Calculated properties

crystal; space group; system; functional; remark; result; observed
CuZnTe₂; P3m1; (11-20) facet, 8.3 Å thick film; PBEsol+D3(BJ); doubtful: it includes the strain energy of another functional's geometry; surface energy 0.67 J/m2; -
Rb2CrH5; P4/mmm; Cd substituting for Cr, 1 in 4; r2SCAN+rVV10; not the ground state; "net spin moment of the cell 10 μB; largest spin moment on one atom 2.373 μB"; -
MnFe₂Co₃; P4/mmm; (101) facet, 10.7 Å thick film; DFT (PBEsol); -; "density of states within about 0.2 eV of the Fermi level 0.653 states/eV per atom; largest spin moment on one atom 3.470 μB"; -
scheelite HfGeO₄; -; La dopant on a Hf site (La_{Hf}), 1-in-4 replacement; DFT (PBEsol); -; substitution energy 3.30 eV; -
NiBi₂; Pa-3; (110) facet, 6.9 Å thick film; MACE-MPA-0 (machine-learned potential); -; surface energy 0.38 J/m2; -
LiH₃Se₂O₆; P1; neutral H vacancy (V_{H}) (site 2 of 3), 72-atom host supercell; GW (G0W0@r2SCAN); -; "computed widest gap near the Fermi level 3.785 eV; computed gap between filled and empty levels 3.218 eV"; undoped LiH3Se2O6 (Pc): optical gap = 4.9 eV (single crystal, 298 K, approximate value, optical absorption edge)
Mg₃Ag₂Ga₄Al₂; P-3m1; neutral Ga vacancy (V_{Ga}) (10-fold site), 44-atom host supercell; HSE06 hybrid DFT; -; density of states within about 0.4 eV of the Fermi level 0.219 states/eV per atom; -
Sr₂GeO₄; Fddd; -; r2SCAN meta-GGA; -; "lattice constant a 6.575 Å; lattice constant b 10.46 Å; lattice constant c 13.05 Å"; -